With HSE, we obtain for cubic pyrochlore Ca$_{2}$Ta$_{2}$O$_{7}$ a calculated largest spacing between adjacent energy levels near the Fermi level of 3.688 eV and a calculated occupied-unoccupied gap of 3.688 eV.
With EV93, we obtain for Bi substituting for Po in K5CoPoO2 in P4/mmm (1 in 4) a total spin moment m$_{s}$ of the cell of 9.001 μB and a maximum spin magnetic moment on a single atom of 1.927 μB.
With r²SCAN, we obtain for the Pt$_{3}$Au(110) surface in Pmmm (4.6 Å thick layer) a γ$_{surf}$ of 1.51 J m⁻².
With HSE, we obtain for RhCu$_{2}$In in I$\bar{4}$m2 a calculated band gap of 0.00 eV.
With PET-OMat-S (machine-learned potential), we obtain for Sc substituting for Ta in Ti2TaRu4Al in R3m (1 in 4) a substitution energy of -0.06 eV.
With HISS, we obtain for Sn substituting for Ca in CaWO4 in I41/a (1 in 8) a calculated largest spacing between adjacent energy levels near the Fermi level of 4.567 eV and a calculated occupied-unoccupied gap of 4.567 eV.
With r2SCAN50, we obtain for In3GaAl4Sb8 in Pm a calculated band gap of 2.97 eV.
With optB88-vdW, we obtain for Au$_{2}$Zn$_{2}$Al in Cmc2$_{1}$ an average DOS within approximately ±0.2 eV of the Fermi level of 0.209 states/eV per atom.
With HSE, we obtain for a thin film exposing the (001) face of AgFeO$_{2}$ (approximately 10 Å thick, indexed in the ordered unit cell, with Cu on the outermost Ag sites) (remark: doubtful) a WF of 4.96 eV.
Calculations on Zn on the Zr site (Zn$_{Zr}$) in t-ZrO$_{2}$ (1/8 substitution) with r²SCAN yield a total spin moment m$_{s}$ of the cell of 2 μB and a maximum spin magnetic moment on a single atom of 0.226 μB.
Calculations on HfZr$_{2}$AlC in Cmc2$_{1}$ with PET-OMat-S (machine-learned potential) yield a transverse sound velocity v$_{t}$ of the polycrystalline aggregate of 3.265 km s⁻¹ and a θ$_{D}$ from elastic constants of 412.7 K.
With r²SCAN, we obtain for BaZnGa$_{2}$Al in I$\bar{4}$m2 a lattice parameter along the a axis of 4.452 Å and a lattice parameter c of 11.15 Å.
With r²SCAN, we obtain for Si substituting for Sb (site 1 of 3) in In2Al2PSb3 in P1 (1 in 12) a lattice parameter along the a axis of 4.326 Å, a lattice constant b of 7.535 Å, a lattice parameter c of 7.594 Å, a ⟨d$_{NN}$⟩ (dopant site, 4-fold coordination) of 2.508 Å and a ΔV/V (per-atom volumes) of -1.626 %.
Calculations on the La$_{2}$ReO$_{5}$(100) surface in I4/m (8.9 Å thick layer) with HSE yield an ionization potential (IP) of 3.42 eV.
With PET-OMat-S (machine-learned potential), we obtain for Cs$_{3}$Rb$_{2}$CuBi$_{2}$ in R$\bar{3}$m a c$_{44}$ of 2.51 GPa, a frequency of the highest optical mode at Γ in the computed cell of 176.5 cm⁻¹, a Poisson's ratio ν$_{H}$ in the Hill approximation of 0.316, a longitudinal sound velocity v$_{l}$ (polycrystalline) of 1.917 km s⁻¹, a transverse sound velocity v$_{t}$ of the polycrystalline aggregate of 0.994 km s⁻¹ and a θ$_{D}$ from elastic constants of 92.39 K.
With HSE, we obtain for Ga substituting for Ta in TaSi2 in P3112 (1 in 9) (remark: doubtful: the average over energy may be far from the value at the Fermi level itself, and can even change the other way) an average DOS within approximately ±0.4 eV of the Fermi level of 0.236 states/eV per atom.